formula, system, theory, remark, initial-state O 1s core-level binding energy shift relative to the O average in the defect-free film [eV], initial-state chemical shift of the O 1s XPS binding energy from the same atom's defect-free value [eV]
amorphous InGaZnO4, "O atom (bonded to 2 In, 1 Ga and 1 Zn; 2.80 Å from the defect) at an O vacancy holding one H (charge +1; as H on metal; the missing O was bonded to 1 In, 2 Ga and 1 Zn; nearest metals Ga at 1.8 Å, Zn at 2.1 Å, In at 2.3 Å, Ga at 2.3 Å and Ga at 3.4 Å)", r2SCAN, "not checked against measurements; a learned potential made the glass; without the cell's charged background, about 0.2 eV higher per unit of positive charge; with the core hole its sign may differ", 0.40, 0.24
amorphous-phase Ga2O3, "O atom (bonded to 3 Ga; 2.65 Å from the defect) at an O vacancy holding one H (charge +1; as H on metal; the missing O was bonded to 4 Ga; nearest metals Ga at 1.8 Å, Ga at 2.1 Å, Ga at 2.2 Å, Ga at 2.3 Å and Ga at 3.4 Å)", r2SCAN, "not checked against measurements; a learned potential made the glass; without the cell's charged background, about 0.2 eV higher per unit of positive charge; with the core hole its sign may differ", 0.18, 0.20
amorphous indium gallium zinc oxide with an atomic ratio of In:Ga:Zn = 1:1:2, "O atom (bonded to 4 Zn; 3.33 Å from the defect) at an O vacancy holding one H (charge -1; as H on metal; the missing O was bonded to 1 Ga and 2 Zn; nearest metals Zn at 1.6 Å, Zn at 1.9 Å, Ga at 2.0 Å, Zn at 2.9 Å and Ga at 3.3 Å)", r2SCAN, "not checked against measurements; a learned potential made the glass; it may ionize in a larger cell; metals trap two of the electrons, and in HSE06 such forms are almost never as stable as charge +1; without the cell's charged background, about 0.2 eV higher per unit of positive charge; with the core hole its sign may differ", 0.04, -0.11
amorphous In-Ga-Zn oxide (In:Ga:Zn = 2:2:1), "O atom (bonded to 1 In, 1 Ga and 1 Zn; 2.04 Å from the defect) at interstitial H (charge +1; as a hydroxyl; nearest metals Zn at 2.4 Å, Zn at 2.4 Å, In at 2.7 Å, In at 3.4 Å and Ga at 3.5 Å)", r2SCAN, "not checked against measurements; a learned potential made the glass; without the cell's charged background, about 0.2 eV higher per unit of positive charge; with the core hole its sign may differ", -0.22, 0.22